Simulation summary

- amorphous La64Al24Hf6Zr6 oxynitride with 22% N: r2SCAN with HSE06's shift (remark: a learned potential made the glass) theoretical Tauc bandgap E_g 3.71 eV, refractive index (633 nm) 2.174
- amorphous Si35.7Zr2.7O31.4N30.2: r2SCAN with HSE06's shift (remark: a learned potential made the glass) theoretical Tauc bandgap E_g 4.00 eV, refractive index (633 nm) 1.838
- amorphous B20.5Al12Si6.2O61.2: r2SCAN with HSE06's shift (remark: a learned potential made the glass) theoretical Tauc bandgap E_g 7.03 eV, refractive index (633 nm) 1.529
- amorphous Hf62Si19Mg13Al6 oxide: r2SCAN with HSE06's shift (remark: a learned potential made the glass) theoretical Tauc bandgap E_g 5.69 eV, refractive index (633 nm) 1.923
- amorphous Al15.6Hf14.1Sr9.4O60.9: r2SCAN with HSE06's shift (remark: a learned potential made the glass) theoretical Tauc bandgap E_g 5.63 eV, refractive index (633 nm) 1.848
- amorphous Y22.7Ta9.7Al3.6O63.9: r2SCAN with HSE06's shift (remark: a learned potential made the glass) theoretical Tauc bandgap E_g 5.13 eV, refractive index (633 nm) 2.017
- amorphous Hf12.4Zr10.3Al7.1Y5.7O64.5: r2SCAN with HSE06's shift (remark: a learned potential made the glass) theoretical Tauc bandgap E_g 5.47 eV, refractive index (633 nm) 2.014
- amorphous (Ti0.43Zr0.29Hf0.28)O2: r2SCAN with HSE06's shift (remark: a learned potential made the glass) theoretical Tauc bandgap E_g 4.27 eV, refractive index (633 nm) 2.242
- amorphous Si78Ca22 oxide: r2SCAN with HSE06's shift (remark: a learned potential made the glass) theoretical Tauc bandgap E_g 6.90 eV, refractive index (633 nm) 1.542
- amorphous Si71Mg29 oxynitride with 66% N: r2SCAN with HSE06's shift (remark: a learned potential made the glass) theoretical Tauc bandgap E_g 4.81 eV, refractive index (633 nm) 1.889
- amorphous indium-germanium-antimony-selenium (11 at.% In, 27 at.% Ge, 23 at.% Sb and 39 at.% Se): r2SCAN with HSE06's shift (remark: a learned potential made the glass; this method failed a lab check: Tauc gap, between like materials) theoretical Tauc bandgap E_g 0.561 eV
- amorphous Ta95Al5 oxide: r2SCAN with HSE06's shift (remark: a learned potential made the glass) theoretical Tauc bandgap E_g 4.69 eV, refractive index (633 nm) 2.097
- amorphous Al39.6Y3.4O41.6N15.4: r2SCAN with HSE06's shift (remark: a learned potential made the glass) theoretical Tauc bandgap E_g 4.77 eV, refractive index (633 nm) 1.825
- amorphous Ta80Si20 oxide: r2SCAN with HSE06's shift (remark: a learned potential made the glass) theoretical Tauc bandgap E_g 4.77 eV, refractive index (633 nm) 2.003
- amorphous Hf17.2Al8.9La5.7Ti3.9O64.2: r2SCAN with HSE06's shift (remark: a learned potential made the glass) theoretical Tauc bandgap E_g 4.34 eV, refractive index (633 nm) 2.016
- amorphous Ba-doped SiO2 (12 cation % Ba): r2SCAN with HSE06's shift (remark: a learned potential made the glass) theoretical Tauc bandgap E_g 6.86 eV, refractive index (633 nm) 1.500